First-principles data

We ran r2SCAN+D3(BJ) on C14H14N4O4 (P-1) (remark: without LO-TO splitting) and found that its highest phonon wavenumber at q = 0 (without LO–TO splitting) is 3216 cm⁻¹.
When monoclinic GaAl₃N₃Sb (Cm, No. 8) is calculated with MACE-MPA-0 (machine-learned potential) (remark: doubtful: it relaxed to a cell whose proportions differ from the given one's by over 8%; without LO-TO splitting), the highest phonon wavenumber at q = 0 (without LO–TO splitting) is 793 cm⁻¹.
When hexagonal Hf₂InN (hafnium indium nitride) (P6₃/mmc, No. 194) is calculated with SevenNet-0 (machine-learned potential) (remark: without LO-TO splitting), the highest phonon wavenumber at q = 0 (without LO–TO splitting) is 420 cm⁻¹.
When rhombohedral AsCl₃ (R3̄, No. 148) (at 3 GPa) is calculated with HSE06+D3 (remark: without LO-TO splitting), the highest phonon wavenumber at q = 0 (without LO–TO splitting) is 407 cm⁻¹.
We ran r²SCAN on SrSnF6 (R-3m) (remark: without LO-TO splitting) and found that its highest phonon wavenumber at q = 0 (without LO–TO splitting) is 601 cm⁻¹.
When cubic TiScO₃ (titanium scandium oxide) (Pm3̄m, No. 221) is calculated with r²SCAN (remark: without LO-TO splitting), the highest phonon wavenumber at q = 0 (without LO–TO splitting) is 716 cm⁻¹.
When tetragonal YSc₄Ni₅ intermetallic (P4/mmm, No. 123) is calculated with MACE-MPA-0 (machine-learned potential) (remark: without LO-TO splitting), the highest phonon wavenumber at q = 0 (without LO–TO splitting) is 230 cm⁻¹.
We ran PBEsol on monoclinic Co₄Pd₃Pt₂ intermetallic (C2/m, No. 12) (remark: without LO-TO splitting) and found that its highest phonon wavenumber at q = 0 (without LO–TO splitting) is 238 cm⁻¹.
When cubic CuNb intermetallic (Pm3̄m, No. 221) (on the lattice of CuZr) is calculated with r²SCAN (remark: without LO-TO splitting), the highest phonon wavenumber at q = 0 (without LO–TO splitting) is 102 cm⁻¹.
We ran r²SCAN on tetragonal Mn₈Ru₃Pd intermetallic (P4/mmm, No. 123) (remark: doubtful: it relaxed to a cell whose proportions differ from the given one's by over 8%; without LO-TO splitting) and found that its highest phonon wavenumber at q = 0 (without LO–TO splitting) is 235 cm⁻¹.
When cubic ordered Ga₀.₂₅Al₀.₇₅Sb (P4̄3m, No. 215) is calculated with PBEsol (remark: without LO-TO splitting), the highest phonon wavenumber at q = 0 (without LO–TO splitting) is 327 cm⁻¹.
We ran SevenNet-l3i5 (machine-learned potential) on orthorhombic ordered In₀.₈Al₀.₂As₀.₈Sb₀.₂ (Imm2, No. 44) (remark: without LO-TO splitting) and found that its highest phonon wavenumber at q = 0 (without LO–TO splitting) is 310 cm⁻¹.
We ran PET-OMAD-S (machine-learned potential) on monoclinic AgAlPbS₄ (silver aluminum lead sulfide) (C2, No. 5) (remark: without LO-TO splitting) and found that its highest phonon wavenumber at q = 0 (without LO–TO splitting) is 439 cm⁻¹.
When monoclinic Cd₃Y₄Fe₂ intermetallic (P2/m, No. 10) is calculated with PBEsol (remark: without LO-TO splitting), the highest phonon wavenumber at q = 0 (without LO–TO splitting) is 293 cm⁻¹.
We ran rVV10 on trigonal Co₃AuAl₄ intermetallic (P3m1, No. 156) (remark: without LO-TO splitting) and found that its highest phonon wavenumber at q = 0 (without LO–TO splitting) is 344 cm⁻¹.
When PbPo (F-43m) is calculated with HSE06 (remark: without LO-TO splitting), the highest phonon wavenumber at q = 0 (without LO–TO splitting) is 89 cm⁻¹.